Task: estimate the r2SCAN result for La1 Na1 O6 Zr2 in Fm-3m.
Answer: calculated band gap 3.1 eV

Task: estimate the r2SCAN+SOC result for Hf1 N3 V1 Zr1 in P3m1 (fixed HfZrNbN3 cell).
Answer: density of states within about 0.4 eV of the Fermi level 0.465 states/eV per atom